| formula | symmetry | functional | K_0 [GPa] |
|---|---|---|---|
| VW3C2N2 | P3m1 | PET-OMat-S (machine-learned potential) | 354 |